DFT results

Compound  Space group  Case  Theory  Result  experimental value
MgZnS2  P3m1  -  HSE06  formation energy -1.19 eV/atom  -
GeKNbO5 (110) surface  P-1  -  r2SCAN+rVV10  surface energy 0.88 J/m2  -
Ni9Pt  I4/mmm  -  r²SCAN  density 10.38 g/cm³; energy above competing phases 178 meV/atom; cohesive energy 4.59 eV/atom; states at Fermi level 1.39 per eV per atom  -
Rh2O3(II)-type Al2O3  -  -  HSE06  lattice thermal conductivity in HSE06 at 300 K in the best direction 23.31 W/(m K)  -
BiLiS4Si  P4/nbm  -  r2SCAN+rVV10  bulk modulus 37 GPa  -
α-Cr2O3  -  -  r2SCAN+U  energy given off in reacting with ice 0.21 eV per molecule  -
Al11Cu5Li16  I-43m  -  r²SCAN  shear modulus 43 GPa; Young's modulus 102 GPa  -
LiZn3  P63/mmc  -  r²SCAN  density 6.12 g/cm³; energy above competing phases 8 meV/atom; cohesive energy 1.66 eV/atom; states at Fermi level 0.22 per eV per atom  -
Be12SiB6  Cm  wavelength: 633, thickness: 10  PBEsol  redness a* 35; yellowness b* -14; chroma C* 38; share of sunlight that a flat surface absorbs 47 %; transmittance of daylight through a film 10 nm thick 83 %; width of the hyperbolic range of photon energy 0.00 eV  -
KLiTlFeF6  F-43m  -  r²SCAN  magnetic moment 0.00 μB/atom  -
Cs2NiTe2  Cmmm  -  r2SCAN+rVV10  formation energy -0.85 eV/atom  -
Al2GeSb4Zn  I-42m  temperature: 300  r²SCAN  lattice thermal conductivity in its best direction at 300 K by the Boltzmann equation in r2SCAN 26.52 W/(m K); mean lattice thermal conductivity with one isotope of each element at 300 K by the Boltzmann equation in r2SCAN 27.05 W/(m K); share of the heat-carrying phonons' scattering that is by four-phonon collisions at 300 K by the Boltzmann equation in r2SCAN 13.5 %; free path beyond which half of the heat is carried at 300 K by the Boltzmann equation in r2SCAN 814.3 nm; lattice thermal conductivity along a at 300 K by the Boltzmann equation in r2SCAN 26.52 W/(m K); lattice thermal conductivity along b at 300 K by the Boltzmann equation in r2SCAN 26.52 W/(m K)  -
ScSbO3  R-3  -  r2SCAN+rVV10  volume 16.1 Å³/atom  -
Hg3S4Zn  I-42m  -  r2SCAN+rVV10  shear modulus 17 GPa; Young's modulus 47 GPa  -
AlF6La  R-3m  -  r2SCAN0  calculated band gap 10.25 eV  -
monoclinic AlNbO4  -  -  HSE06  magnetic moment 0.00 μB/atom  -
ε-NNi3 (11-21) surface  -  non-spin-polarized  r²SCAN  work function 5.12 eV  -
4H-SZn  P63mc  temperature: 300  Boltzmann equation in the hybrid HSE06  mean lattice thermal conductivity in HSE06 at 300 K 30.7 W/(m K); lattice thermal conductivity in its worst direction at 300 K by the Boltzmann equation in HSE06 29.82 W/(m K); ratio of the best direction's lattice thermal conductivity to the worst's at 300 K by the Boltzmann equation in HSE06 1.04; mean width of the phonons, as a share of their frequency, at 300 K by the Boltzmann equation in HSE06 1.91 %; share of the lattice thermal conductivity that is tunnelling between modes at 300 K by the Boltzmann equation in HSE06 0.55 %  SZn (zincblende, F-43m): thermal conductivity 26.4 W/(m K) (273 K, natural mineral)
CaGe4Se5  P1  -  r2SCAN+rVV10 with the gap of HSE06, with independent particles  film's extinction coefficient k at 365 nm 2.86; film's refractive index n at 365 nm 3.34  -
Al6CoZn2 (001) surface  I4/mmm  non-spin-polarized  r²SCAN  work function 4.55 eV  -
GeB2As4O11  C2  (10-1) surface  r²SCAN  ionization potential 6.77 eV  -
Ac2PbSe  Cmcm  -  isotropic Eliashberg theory in r2SCAN  superconducting temperature by isotropic Eliashberg theory in r2SCAN 1.8 K  -
SrY5P2S4  P63/mmc  -  r2SCAN, from the optical spectrum  plasma energy of the free electrons 4.02 eV  -
Ag3As4CsHg2Se12Sn  P1  -  r2SCAN+rVV10  density 5.69 g/cm³; cohesive energy 2.91 eV/atom  -